Crystal, Method, Al-I separation at the saddle point for the dissociating bond [angstrom], "Magnitude of the imaginary vibrational wavenumber at the saddle point, slab kept rigid [cm^-1]", "Q_ads^TS (Bader, net) [e]", ZPE correction to the forward barrier [eV]
AlCl₂I* → AlCl₂* + I* on the Al-terminated Ni₂Al₃(10-11) surface, rev-vdW-DF2, 3.67, 24, -1.45, -0.01